{"compound": "CoPtCu2Al4", "space_group": "P4mm", "method": "HSE03", "net magnetic moment μ [μB/atom]": 0.14}
{"compound": "FeSnNi6", "space_group": "P4/mmm", "method": "WC", "net magnetic moment μ [μB/atom]": 0.62}